Computed values

ordered Si$_{0.5}$Ge$_{0.5}$ in Iba2 was studied in r2SCAN, where its mean separation ⟨d⟩ between germanium and its 4 closest neighbors equals 2.441 angstrom.
Within PBEsol, ordered Ge$_{0.2}$Si$_{0.8}$ in C2 is found to have a mean separation ⟨d⟩ between germanium and its 4 closest neighbors of 2.397 angstrom.